First-principles data

crystal	symmetry	functional	result
ZrCu7Ga5	Imm2	r²SCAN	width of hyperbolic range 0.00 eV; mean interband ε2 from 800 to 2500 nm 48
BaWN3	P21/c	r²SCAN	electron effective mass 0.98 m_e